First-principles data

AgCu3Pt6Ti2 [Cm, no. 8]
functional: rVV10
remark: doubtful: it includes the strain energy of another functional's geometry
formation energy referenced to the Cmmm phases of TiPt3Ag2 and TiPt3Cu2: 15.39 meV per atom